Computed values

formula & symmetry & system & theory & remark & result \\
\hline
SiI$_{4}$ on the Si-terminated (110) surface of Mo$_{3}$Si & - & - & rev-vdW-DF2 & this method missed its lab check; some starts fell apart, so it may be short-lived & adsorbate binding energy (negative = attractive) -2.56 eV; formation energy (gas-phase references: HI, SiH$_{4}$, H$_{2}$) -5.22 eV \\
free pair of neutral krypton and ruthenium atoms & - & lowest state found, referenced to the free atoms & scalar-relativistic LDA & not checked against measurements & interatomic potential energy U(r) at r = 0.8 Å 472.4 eV; interatomic potential energy U(r) at r = 0.9 Å 296.5 eV; interatomic potential energy U(r) at r = 1 Å 185.8 eV; interatomic potential energy U(r) at r = 1.1 Å 117.0 eV; interatomic potential energy U(r) at r = 1.2 Å 74.08 eV; interatomic potential energy U(r) at r = 1.3 Å 47.37 eV \\
clean Mo(110) & - & MoCl5 adsorbed on a full inhibitor layer of N,N-dimethylaniline (bound by PhNMe2 → C8H10N* + ½ H2; 2.0 per nm²), slab cell with a surface area of 1.54 nm² & r²SCAN+rVV10 & not checked against measurements & ΔE$_{ads}$ for the molecularly adsorbed state (negative = stable) -3.25 eV \\
dimerized Si(100)-(2×1) with one terminal Si-F bond per dimer atom & - & etch step (*Ge)(*Si)(*SiF)SiF + HF(g) → (*Si)(*SiF)SiF2 + *GeH (HF breaking the Si-Ge back bond; Ge in place of one of the site's Si neighbours), 1.18 nm² slab model & RPBE//r²SCAN+rVV10 & r2SCAN+rVV10 missed its lab check on barriers & barrier height ΔE‡ above the adsorbed pre-reaction complex 1.46 eV; barrier height relative to the separated reactants 1.46 eV; back-reaction barrier 1.56 eV \\
amorphous form of InGaZnO$_{4}$ & - & In atom (neighbours O at 2.04, 2.11 and 2.12 Å; H at 1.71 Å; nearest metal In at 3.23 Å; 1.71 Å from the defect) at an O vacancy holding one H (charge -1; as H on metal; the missing O was bonded to 3 In and 1 Zn; nearest metals Zn at 1.6 Å, In at 1.9 Å, In at 2.4 Å, In at 2.4 Å and Ga at 3.5 Å) & DFT-r2SCAN & not checked against measurements; a learned potential made the glass; metals trap two of the electrons, and in HSE06 such forms are almost never as stable as charge +1; without the cell's charged background, about 0.2 eV higher per unit of positive charge; with the core hole its sign may differ & initial-state In 1s binding energy relative to the average for indium in the defect-free film 0.32 eV; ΔE$_{B}$(In 1s, initial state) with respect to the same site in the defect-free cell -0.11 eV \\
amorphous TiO$_{2}$ network & - & reaction Ti-O + HF → Ti-F + H-O of one molecule with one Ti-O bond, attack on Ti bonded to 5 O, cleaving one 1.79 Å bond to O that bridges 2 Ti at 138°, site chosen for low product energy & r²SCAN+rVV10 & this method missed its lab check on reaction energies; a learned potential made the glass; other bonds change too; the search is unsure in glasses with a metal; the attacked bond doesn't fully break & product-state energy with the free molecule plus empty glass as the zero of energy (negative = more stable) -1.33 eV \\
reaction SiF* + H* → HF* + Si* on Si/Ti-terminated C54-TiSi2(131) (axes a < b < c) & - & - & harmonic transition-state theory on r²SCAN+rVV10//rev-vdW-DF2 & the same calculation in rev-vdW-DF2 missed its lab check on barriers; only an estimate, as no saddle converged & 200 °C forward rate constant per site at unit coverages, log10(k/s⁻¹) 4.6; 300 °C forward rate constant per site at unit coverages, log10(k/s⁻¹) 6.0; 400 °C forward rate constant per site at unit coverages, log10(k/s⁻¹) 7.0; log10 k$_{b}$ (s⁻¹ per site, unit coverages) at 300 °C 11.2 \\
Sr-doped polar orthorhombic Hf$_{0.5}$Zr$_{0.5}$O$_{2}$ (Pca2₁) with Sr on 3.12% of cation sites and charge-compensating vacancies on 1.56% of O sites & - & (111)-oriented film, ε = 0% (biaxial), one Zr$_{16}$Hf$_{15}$SrO$_{63}$ special quasirandom structure, monodomain, x1 along the long cell axis, x3 along P referenced to fluorite & r²SCAN+rVV10 & not checked against measurements & elastic stiffness C$_{11}$ 375 GPa; elastic stiffness C$_{22}$ 378 GPa; elastic stiffness C$_{33}$ 373 GPa; elastic stiffness C$_{23}$ 123 GPa; elastic stiffness C$_{13}$ 114 GPa; elastic stiffness C$_{12}$ 145 GPa \\
magnesium- and tungsten-codoped wurtzite AlN, with 37.5% and 12.5% of cation sites occupied, respectively & - & zero external stress, random alloy modelled by one Al$_{24}$Mg$_{18}$W$_{6}$N$_{48}$ SQS & DFT-HSE06 & the same calculation in r2SCAN+rVV10 missed its lab check & ε∞ (E ⊥ c) 4.95; ε$_{∞}$,∥ 5.34 \\
initially clean monoclinic HfO$_{2}$($\bar{1}$11) with 0.8 O per nm² each replaced by 2 Br & - & A = 1.31 nm² per surface cell & r²SCAN+rVV10 & - & E$_{v}$ of the slab relative to E$_{vac}$ -6.92 eV; LUMO energy of the slab with respect to the vacuum level -2.78 eV \\
Al2O3 & - & recoiling Al atom, corundum structure, bonded to 6 O, 190-atom cell at 0 K, kicked along [1 -0.12 -0.88 -0.05], 38° from pointing at a bonded neighbour, on a line that passes 0.8 Å from the Al atom 2.7 Å ahead, one trajectory after a recoil of 81 eV & HSE06 on r²SCAN geometries & not checked against measurements & E$_{stored}$ (relaxed defect configuration) 11.42 eV \\
gas-phase ion-pair formation e⁻ + GaMe(OSiH3) → Ga(OSiH3)⁺ + CH3⁻ + e⁻ & - & - & CCSD(T)//ωB97X-D3(BJ) & not checked against measurements & reaction threshold energy from thermochemistry at 0 K 10.41 eV \\
Zn atom dissolved interstitially in amorphous TiO$_{2}$ & - & in charge state +2, mean value across supercells & HSE06 on r²SCAN geometries & not checked against measurements; a learned potential made the glass & overall barrier to travel 10 Å from the most stable position 2.08 eV \\
the reaction AlClF* → AlCl* + F* on Al/Co-terminated CoAl(110) & - & - & r²SCAN+rVV10//rev-vdW-DF2 & this method puts whole depositions too far uphill; the slab's lower magnetic state isn't used & reaction energy with each species adsorbed separately 0.53 eV \\
InAs (F-43m) with S on 1.56% of the As sites (2.8×10²⁰ cm⁻³) & - & periodic array of neutral dopants, at the undoped r2SCAN+rVV10 lattice, no spin-orbit coupling & TASK on r²SCAN geometries & the same calculation in HSE06 missed its lab check & calculated energy gap change due to doping, between the band edges of host character -0.027 eV \\
F on O's site in amorphous In-Zn oxide (In:Zn = 1:3) & - & at an O site originally bonded to Zn at 1.95 Å, Zn at 1.98 Å, Zn at 2.01 Å, In at 2.22 Å & DFT-r2SCAN & a learned potential made the glass; not checked against measurements; one site in one model & V_O filling energy per ½F$_{2}$ (charge 0 vacant, +1 occupied, ε$_{F}$ at the CBM, negative if energy is released) -4.79 eV; V_O filling energy per ½F$_{2}$ (charge +2 vacant, +1 occupied, ε$_{F}$ at the CBM, negative if energy is released) -5.25 eV \\
the aqueous reaction HF + H10O7Si5 (SMILES O[Si]1(O)O[SiH2]O[SiH2]O[SiH2]O[SiH2]O1) → SiF(OH)2(OSiH2OSiH2OSiH2OSiH2OH) & - & undissociated molecules at 1 mol/L in pure water, no explicit solvent & ωB97M-V/C-PCM//B3LYP-D4 & checked against only a few measurements & ΔG$_{rxn}$ at 25 °C -8.6 kJ/mol \\
the aqueous cleavage of the Al-O bond of Al(OH)2(H2O)-OSi(OH)3 (a cluster model of a silicate of Al) by HF2⁻ with NH4⁺ & - & 3 further explicit waters, etchant at 1 mol/L, its parts already together, a path on which the metal first binds the new group & ωB97M-V/SMD//B3LYP-D4 & this method missed its lab check; includes the metal's uptake of water; the metal may hold too few waters; forms with a further bridge, which can be much lower, were left out & electronic energy of the third intermediate relative to the separated reactants (with the bond whole and a new group other than water on the metal) -133.1 kJ/mol; electronic energy ΔE of transition state 4 (Al–O bond rupture) referenced to the free reactants -128.6 kJ/mol; electronic energy of the product complex relative to the isolated reactants -135.3 kJ/mol \\
an isolated pair of neutral Pt atoms & - & lowest electronic state found, relative to the separate atoms & scalar-relativistic ωB97M-V & not checked against measurements; lacks spin-orbit coupling, which matters here & interatomic potential energy U(r) at r = 2 Å -0.664 eV; interatomic potential energy U(r) at r = 2.2 Å -2.272 eV \\
gallium zinc oxide (amorphous, 1 Ga per 2 Zn) & - & Ga atom (bonded to 4 O; 3.64 Å from the defect) at interstitial H (charge +1; as a hydroxyl; nearest metals Zn at 2.5 Å, Zn at 2.5 Å, Zn at 2.5 Å, Zn at 2.9 Å and Ga at 2.9 Å) & DFT-r2SCAN & not checked against measurements; a learned potential made the glass; without the cell's charged background, about 0.2 eV higher per unit of positive charge; with the core hole its sign may differ & initial-state Ga 1s binding energy relative to the average for gallium in the defect-free film 0.55 eV; ΔE$_{B}$(Ga 1s, initial state) with respect to the same site in the defect-free cell 0.14 eV \\
4H-SiC & - & Cl$_{i}$ diffusion, path: the lowest for long-range travel within one plane, charge -1 & DFT-PBEsol & a rival form or path lies close; not checked against measurements & minimum eigenvalue of ΔP$_{ij}$ = P$_{ij}$(saddle) − ⟨P$_{ij}$(ground state)⟩, averaged over orientations, P being the elastic dipole tensor (positive for expansion) -2.1 eV; intermediate principal component of the activation elastic dipole, saddle point minus orientation-averaged ground state (positive if it expands the crystal) -2.0 eV; largest eigenvalue of ΔP$_{ij}$ = P$_{ij}$(saddle) − ⟨P$_{ij}$(ground state)⟩ averaged over orientations (positive for lattice expansion) 9.6 eV \\
hydrogenated amorphous SiC with 42 atomic percent hydrogen (simulated as Si$_{40}$C$_{44}$H$_{60}$) & - & one HCl molecule, lowest-energy interstitial site of one cell, centre 2.25 Å from the nearest pristine host atom, shortest contact with the host H···C 1.79 Å, static configuration & r²SCAN+rVV10 & the glass is a bond-switching model; for the intact gas, which may also react with the glass & highest harmonic frequency of the guest (host atoms fixed) 1910 1/cm; harmonic vibrational frequency of the guest's 2nd highest mode with the glass atoms frozen 720 1/cm; 3rd largest harmonic wavenumber of the guest species with the host immobilized 660 1/cm; 4th highest guest harmonic frequency in the frozen-host approximation 200 1/cm; 5th highest guest harmonic frequency in the frozen-host approximation 130 1/cm; 6th highest guest harmonic frequency in the frozen-host approximation 90 1/cm \\
gas-phase H-loss channel AlH$_{3}$(PH$_{3}$)⁻ → AlH$_{2}$(PH$_{3}$)⁻ + H (parent anion made up of loosely bound fragments) & - & - & ωB97M-V//ωB97X-D3(BJ) & not checked against measurements & 0 K dissociation energy 2.90 eV \\
β-Si$_{3}$N$_{4}$ & - & Re incorporated on the Si sublattice (Re$_{Si}$), total magnetic moment 1 μB for q = -4 and 2 μB for q = -5, metastable configuration at q = -5 & HISS & one charge is never the lowest (negative U); an unsure charge correction & total mass-weighted distortion ΔQ (-4/-5) 2.32 amu^½ Å; max. atomic displacement, -4/-5 0.29 Å \\
decomposition of surface-bound CHOH to HCO* and H* on Ru/Si-terminated CsCl-type RuSi (110) & - & - & RPBE//rev-vdW-DF2 & - & energy barrier for the surface reaction from the adsorbed initial state 0.62 eV \\
atomic F adsorbed on Al-terminated RuAl(100) precovered with 9.3 Al per nm² & - & 1.07 nm² cell & rev-vdW-DF2 & - & d$_{min}$(F–Al), adsorbate F to surface Al 1.69 Å \\
self-trapped holes (a peroxide at charge +2) in amorphous In-Ga-Zn oxide (In:Ga:Zn = 3:1:2) & - & on atoms within a few Å of an O site at the top of the valence band, originally bonded to Zn at 1.95 Å, Zn at 2.00 Å, In at 2.08 Å, Zn at 2.39 Å & DFT-r2SCAN & a learned potential made the glass; not checked against measurements, and a related check on crystals missed; a single hole may be bound too weakly; one site in one model; the holes would rather be in the valence band & effective correlation energy U -0.59 eV \\
α-quartz SiO$_{2}$ & P3$_{2}$21, #154 & C incorporated on the Si sublattice (C$_{Si}$) & DD-RSH-CAM & - & zero-phonon line for electron capture in charge state +1 7.76 eV; lattice relaxation energy for electron capture by the +1 charge state 3.19 eV; average vibrational quantum for electron capture by a centre of charge +1 66 meV; lower bound on the Huang–Rhys factor S for electron capture in charge state +1 48.1; classical activation energy for non-radiative electron capture by a centre of charge +1 1.64 eV; luminescence band maximum for radiative capture of an electron by the defect with charge +1 4.57 eV \\
otherwise hydrogen-terminated Ge(110) surface & - & band of the bend of SH bonded to Ge (one mode per cell) at the reacting site after the step H2S(g) → SH* + H* (at two bonded surface atoms (bare Ge and bare Ge)), A$_{cell}$ = 1.4 nm² & DFT-PBEsol & not checked against measurements; the product may have lower forms & IR intensity per cell with the field normal to the surface 0.3 km/mol \\
clean TiN(100) surface & - & bis(ethylbenzene)molybdenum adsorbed on a full inhibitor layer of butylphosphonic acid (bound by BuPO3H2 → PC4H10O3* + ½ H2; 5.6 per nm²), slab cell with a surface area of 1.78 nm² & transition-state theory on optB88-vdW//r²SCAN+rVV10 & not checked against measurements; with estimated vibrations & decadic logarithm of the molecular desorption rate constant in s⁻¹ at 150 °C 11.1; decadic logarithm of the molecular desorption rate constant in s⁻¹ at 250 °C 12.5 \\
amorphous In-Zn oxide (In:Zn = 1:5) & - & O atom (bonded to 1 In and 3 Zn at 1.95 to 2.22 Å), defect-free, quenched sample 2 & LAK on r²SCAN geometries & such values missed their lab check; a learned potential made the glass & ¹⁷O C_Q 2.03 MHz \\
bare monoclinic ZrO2(-111) & - & C atom (bonded to H and 2 C; one of 3 alike) of intact adsorbed pyridine, coverage 0.75 per nm² & PBEsol ΔSCF on r²SCAN+rVV10 geometries & not checked against measurements & core-level C 1s binding-energy shift (relative to C bonded to H and 2 C in gaseous pyridine, 1.39 and 1.39 Å from its heavy neighbours) 0.04 eV \\